When the band of the skeletal bend at SiH bonded to two N and O (mixed with the skeletal bend at N bonded to two C, Hf and Si; one mode per cell) at the reacting site after the step Hf-O-H* + SiH(NMe2)3 → Hf-O-SiH(NMe2)2* + HNMe2 (earlier: HfCl4 binds at O-H and loses Cl as HCl, then H2O replaces the grafted group's Cl with OH, releasing HCl (three times)) on OH-terminated α-cristobalite SiO2(101) with 4.9 single Si-OH groups per nm² (A_cell = 1.6 nm²) is calculated with r2SCAN+rVV10 (remark: not checked against measurements; the product may have lower forms), the surface-normal component of the infrared intensity per cell is 8.9 km/mol.